Calculated properties

| Compound | Case | Theory | Remark | Result |
|---|---|---|---|---|
| Zr(NMe2)4 adsorbed on aminated monoclinic HfO2(001), with 3.8 bridging NH2 and 3.8 bridging OH per nm² | coverage 0.95 per nm², intact | ωB97M-V//r2SCAN+rVV10 | not checked against measurements; partly dissociated, with a bond stretched by over 18%; the surface is metastable, as it has a lower form | E$_{ad}$ (negative values indicate attraction to the surface) -1.88 eV |
| acetic acid adsorbed on bare Ge(111), with adatoms and rest atoms (2×2) | coverage 0.60 per nm², intact | r2SCAN+rVV10 | this method missed its lab check; at best metastable, as a reacted form is lower in r2SCAN+rVV10 | E$_{ad}$ (negative values indicate attraction to the surface) -0.48 eV |
| SiH$_{2}$I$_{2}$ on clean β-Si$_{3}$N$_{4}$(0001) | coverage 0.67 per nm², intact | RPBE-D3//r2SCAN+rVV10 | not checked against measurements; the surface is metastable, as it has a lower form; at best metastable, as a reacted form is lower in r2SCAN+rVV10 | E$_{ad}$ (negative values indicate attraction to the surface) -1.33 eV |
| Ti(OiPr)4 adsorbed on hydroxylated rutile SnO2(110), with 4.7 terminal OH and 4.7 bridging OH per nm² | coverage 0.58 per nm², intact | ωB97M-V//r2SCAN+rVV10 | not checked against measurements; depends on the slab's thickness; at best metastable, as a reacted form is lower in r2SCAN+rVV10 | E$_{ad}$ (negative values indicate attraction to the surface) -1.58 eV |
| AlI$_{3}$ adsorbate on the Al$_{3}$Sc(111) slab with mixed Al–Sc termination and a pre-existing Al adlayer of 16.4 atoms/nm² | 1.16 nm² cell | r2SCAN+rVV10//rev-vdW-DF2 | the same calculation in rev-vdW-DF2 missed its lab check on clean surfaces; the surface itself rearranges; the layer rearranges into a lower form than its reference; an adsorbed state may be short-lived | adsorption energy, with more negative values meaning stronger binding -2.25 eV; adsorption energy penalty vs. the clean surface (positive = weaker binding) 0.28 eV |
| C$_{2}$H$_{2}$* on Si-terminated Mo$_{3}$Si(110) precovered with 17.7 Si*/nm² | 1.35 nm² cell | r2SCAN+rVV10//rev-vdW-DF2 | the same calculation in rev-vdW-DF2 missed its lab check on clean surfaces; the search may have missed a lower arrangement of the layer | adsorption energy, with more negative values meaning stronger binding -2.67 eV; adsorption energy penalty vs. the clean surface (positive = weaker binding) -0.26 eV |
| adsorbed N$_{2}$ on Ru(0001) bearing 1.3 preadsorbed 2,3-dimethylbutadiene (dmbd) molecules per nm² | 1.59 nm² cell, dmbd: 2,3-dimethylbutadiene | optB88-vdW//rev-vdW-DF2 | the same calculation in rev-vdW-DF2 missed its lab check on clean surfaces | adsorption energy, with more negative values meaning stronger binding -0.75 eV |
| CH$_{3}$CH(CH$_{3}$)OH(ads) on CH$_{2}$CHCH$_{2}$-precovered Rh(111) with a CH$_{2}$CHCH$_{2}$ areal density of 3.0 × 10^14 cm⁻² | 1.01 nm² cell | RPBE//rev-vdW-DF2 | the same calculation in rev-vdW-DF2 missed its lab check on clean surfaces | adsorption energy, with more negative values meaning stronger binding 0.40 eV |